DFT results

1. Ti3Rh2Pd2 (C2/m): r2SCAN meta-GGA wavelength (dip in reflectance) 610 nm, reflectance (dip in reflectance) 52 %
2. MgZn2-type CaAl2: r2SCAN meta-GGA wavelength (dip in reflectance) 600 nm, reflectance (dip in reflectance) 56 %